DFT results

r2SCAN+D3(BJ) predicts that a (110)-oriented YMoN3 surface (Pmc21) (film thickness 12.1 Å) has a surface energy per unit area of 1.7 J/m^2. r2SCAN+rVV10 gives S substituting for Te (next to 2 Mo and 1 W) in WMo3Se6Te2 (Pm) (1 in 4) an a of 5.776 Å, a unit-cell edge length b of 3.338 Å, a cell length c of 13.41 Å, an average distance from the dopant site to its 3 nearest neighbors of 2.407 Å and a lattice volume change on a per-atom basis of -2.083 %. r²SCAN predicts that phosphorus at the selenium position in Sc2S2Se (Immm) (site fraction 1/7) has an a of 3.763 Å, a unit-cell edge length b of 5.112 Å, a cell length c of 11.80 Å, an average distance from the dopant site to its 4 nearest neighbors of 2.687 Å and a lattice volume change on a per-atom basis of -0.508 %. HSE gives tin at the indium position in Ca3Pt8In (R3m) (site fraction 1/4) a density of states within about 0.4 eV of the Fermi energy of 0.401 states/eV per atom. rMS-RPBEl gives a neutral Rh-on-W antisite (site 2 of 2) in WIr2Rh (Amm2) (32-atom cell) a density of states within about 0.4 eV of the Fermi energy of 0.738 states/eV per atom. GGA-PBEsol predicts that a (110)-oriented Ca2Ge3O8 surface (C2/m) (film thickness 15.4 Å) has a surface energy per unit area of 1.0 J/m^2. HSE gives NpS (Fm-3m) a calculated band-gap energy of 0.0 eV. HSE predicts that niobium at the silicon position in β-silicon nitride (8.33% Nb substitution) (remark: doubtful: differences from other cells or methods may come from unequal k-meshes, smearings or other settings) has a maximum local spin moment of 0.469 Bohr magnetons. PET-MAD-S 1.6 (machine-learned potential) predicts that Mg5Rh4Pt (P4/mmm) has an E_form of -0.6 eV/atom. HSE gives a (110)-oriented Ru2Ni2Cu surface (I4/mmm) (film thickness 3.7 Å) a calculated band-gap energy of 0.0 eV. HSE gives Mg2Sc3Hf (P4/mmm) a cell volume per atom of 24 Å3/atom. DSH predicts that a neutral iodine vacancy in Rb2ThCl2I4 (C2/m) (36 atoms/cell) has a calculated largest eigenvalue gap in the neighborhood of the Fermi level of 3.318 eV, a calculated E_LUMO − E_HOMO of 2.079 eV, a total magnetic moment per cell of 1 Bohr magnetons and a maximum local spin moment of 0.283 Bohr magnetons. B3PW91 gives sulfur at the arsenic position in Li4SrAs2 (R-3m) (site fraction 1/14) (remark: doubtful) a total magnetic moment per cell of 1 Bohr magnetons. GGA-PBEsol gives a (100) surface slab of Hf2IrCo2 (about 10 Å thick, orientation given in the ordered crystal's axes, with nickel in place of the outermost cobalt) a density of states within about 0.2 eV of the Fermi energy of 0.885 states/eV per atom. Measurements on bulk ZnBi2O6 (trirutile, P42/mnm) find a band gap of 1.53 eV. optPBE-vdW gives a (10-10)-oriented ZnBi2O6 surface (P-31m) (film thickness 9.5 Å) a calculated smallest direct gap of 0.748 eV. r2SCAN+SOC gives a (100)-oriented LaGa2Al4 surface (Cmmm) (film thickness 10.6 Å) a density of states within about 0.2 eV of the Fermi energy of 0.410 states/eV per atom.